C1 N1 Ti1 V1 (110) surface (P4/mmm), thickness t = 10.4 Å
functional: PET-MAD-S 1.6 (machine-learned potential)
γ_surf: 1.36 J m⁻²

MnSnGe (P4/nmm), (100) surface, 4.3 Å film
functional: WC
remark: not the ground state; doubtful: it includes the strain energy of another functional's geometry
γ_surf: 0.99 J m⁻²

ZrTiO4 (zirconium titanate) (Pmma), (100) facet, thickness t = 5.8 Å
functional: GGA-PBEsol
γ_surf: 0.84 J m⁻²

Sc3AlN4 (R-3m), (11-20) surface, 7.8 Å film
functional: GGA-PBE
remark: doubtful: it includes the strain energy of another functional's geometry
γ_surf: 2.66 J m⁻²

Al4 As1 P2 Sb1 (11-20) surface (R3m), thickness t = 6.1 Å
functional: PET-OMat-S (machine-learned potential)
γ_surf: 0.69 J m⁻²

L12 Au3Cu (111) surface, thickness t = 9.2 Å
functional: PBE+D3
remark: doubtful: it includes the strain energy of another functional's geometry
γ_surf: 1.62 J m⁻²

Al3 Cu1 (111) surface (Pm-3m), thickness t = 6.8 Å
functional: PET-OMat-S (machine-learned potential)
γ_surf: 0.75 J m⁻²

Cs2SnI6 (Fm-3m), (111) surface, 20.0 Å film
functional: GGA-PBE
remark: doubtful: it includes the strain energy of another functional's geometry
γ_surf: 0.03 J m⁻²

Al5 Cu3 Ru2 (100) surface (C2/m), thickness t = 18.2 Å
functional: r2SCAN meta-GGA
γ_surf: 2.24 J m⁻²

Al1 N2 Sc1 (010) surface (Pna21), thickness t = 3.4 Å
functional: PET-OMat-S (machine-learned potential)
γ_surf: 1.51 J m⁻²

Al2NP (P3m1), (11-20) surface, 5.2 Å film
functional: GGA-PBE
γ_surf: 0.71 J m⁻²

Hf1 Ni2 Sb1 (10-10) surface (P63/mmc), thickness t = 11.0 Å
functional: PET-OMat-S (machine-learned potential)
γ_surf: 1.94 J m⁻²